At the PBE level, Hf3Ta9In10 (C2/m) shows a density of states within about 0.4 eV of the Fermi level of 0.641 states/eV per atom and an energy of mixing from Ta6In5 and Hf6In5 in the P63/mmc structure of -0.796 meV/atom. At the PBEsol level, a (100) slab of monoclinic AlNbO4 (C2/m) (11.6 Å thick film) shows an ionization energy of 7.7 eV. According to PBEsol, a (100) slab of ordered Sn0.5Si0.5O2 (I-4) (10.5 Å thick film) has an electron affinity of 5.4 eV. According to PBEsol, cadmium-site antimony (site 1 of 2) in ordered Mg0.4Cd0.4Hg0.2Te (R3m) (16.7% Sb-doped) has a lattice constant a of 4.629 Å, a lattice constant c of 56.29 Å, a mean distance from the doped site to its 4 nearest neighbours of 3.020 Å and a change in volume per atom of 1.779 %. At the rev-vdW-DF2 level, ordered GaTe0.5Se0.25S0.25 (Cm) shows a hole mass (harmonic mean over directions) of 0.283 m_e. At the PBEsol level, a (11-20) slab of ZrWTi2C4 (R-3m) (4.7 Å thick film) shows a work function of 4.0 eV. According to PBEsol+D3(BJ), a (010) slab of Al2B2As3Sb (Cm) (3.7 Å thick film) has an ionization energy of 5.2 eV. According to HSE06@PBE, a neutral vacant oxygen site (site 4 of 4) in ordered Ge0.75Si0.25O2 (C2) (periodic cell with 24 atoms) has a calculated widest gap near the Fermi level of 5.194 eV and a calculated gap between filled and empty levels of 5.194 eV. At the PBE+D3(BJ) level, a two-dimensional structure of NbOI2 (C2) (2L) shows a calculated smallest direct gap of 0.792 eV. According to MACE-MPA-0+D3(BJ) (machine-learned potential), a neutral O vacancy (next to 4 Zn) in MgZn2O3 (P21) (24-atom cell, from the pure elements) has a formation energy of 4.4 eV. At the HSE06@PBE level, a (010) slab of ordered In0.4Ga0.2Al0.4P (Cm) (6.0 Å thick film) shows an electron affinity of 4.7 eV. At the PBE level, the (10-11) surface of Cu4Al (R-3m) (9.2 Å film) (remark: doubtful) shows a density of states at the Fermi level of 0.366 states/eV per atom. At the rVV10 level, TaWSSe3 (P3m1) shows a lattice constant a of 3.395 Å and a lattice constant c of 12.80 Å. According to PBEsol, the (110) surface of RuNiSi2 (P4/mmm) (8.2 Å film) has a surface energy of 1.3 J/m². At the rev-vdW-DF2 level, molybdenum-site aluminum in MoNbTe4 (P-6m2) (1 out of 4) shows a substitution energy of 2.1 eV. According to rev-vdW-DF2, Br substituting for S in WMoSTe3 (P3m1) (1 in 4) has a substitution energy of 0.9 eV. At the PBE level, a neutral Sn vacancy (site 1 of 2) in Sn2GeSiO8 (Cmm2) (24-atom cell) shows a net spin moment of the cell of 3.966 μB and a largest spin moment on one atom of 0.392 μB. At the LDA level, a sheet of SnPtS2Se2 (P2/m) (1 layer) shows an ionization energy of 5.6 eV. At the PBE level, silicon-site gallium (next to 1 Si and 3 Sn) in ordered Si0.5Ge0.25Sn0.25 (P3m1) (1 out of 18) shows a lattice constant a of 4.108 Å, a lattice constant c of 6.815 Å, a mean distance from the doped site to its 4 nearest neighbours of 2.544 Å and a change in volume per atom of 0.057 %. At the MACE-MPA-0 (machine-learned potential) level, rhodium-site nickel in cubic Laves phase CaRh2 (1 out of 16) shows a substitution energy of 0.2 eV. According to HSE06@PBE, MoSSe (Cm) has a calculated smallest direct gap of 2.059 eV. At the LDA level, platinum-site rhodium (next to 6 Te) in PtSeTe (P-3m1) (1 out of 8) shows a density of states within about 0.4 eV of the Fermi level of 0.391 states/eV per atom. At the r2SCAN+D3(BJ) level, the (010) surface of LiTi2O4 (Imm2) (6.0 Å film) shows a work function of 2.5 eV. At the MACE-MPA-0+D3(BJ) (machine-learned potential) level, neutral antisite tin on the zirconium sublattice in Ba2ZrSnO6 (Fm-3m) (relative to the pure elements, supercell of 40 atoms) shows a formation energy of 5.4 eV. According to r2SCAN, antimony-site germanium in La5Sb3 (P6_3/mcm) (1 out of 12) has a density of states within about 0.4 eV of the Fermi level of 0.950 states/eV per atom. According to PBEsol, aluminum on a lattice site in fcc Co (1 out of 27) has a lattice constant a of 3.473 Å, a mean distance from the doped site to its 12 nearest neighbours of 2.499 Å and a change in volume per atom of 0.646 %. According to PBEsol, a (001) slab of Ag2In5 (slab thickness ca. 7 Å, Miller indices {210} in the underlying cubic lattice, Au substitution at the outermost In positions) has a mean distance to the nearest neighbour of 2.726 Å, a height between the outermost atoms of 4.898 Å and a distance from a replaced site to the nearest atom of the rest of the film of 2.682 Å. According to PET-OMat-S (machine-learned potential), a neutral Si-on-Ru antisite (site 1 of 4) in RuNiSi (Pm) (24-atom cell, from the pure elements) has a formation energy of 0.4 eV. According to PBEsol, GaSe (P6_3/mmc) has a density of states within about 0.4 eV of the Fermi level of 0.299 states/eV per atom. According to PBE, a (110) slab of ZrS (P4/nmm) (10.2 Å thick film) has a work function of 3.1 eV. At the PBEsol level, a (010) slab of ordered W0.5Mo0.5 (Pmm2) (11.1 Å thick film) (remark: doubtful) shows a density of states within about 0.2 eV of the Fermi level of 0.748 states/eV per atom. According to PBE+D3(BJ), a two-dimensional structure of ZrTe2 (P-3m1) (3L) has a mean distance to the nearest neighbour of 2.884 Å, a height between the outermost atoms of 16.81 Å and a mean spacing of the layers of 6.570 Å.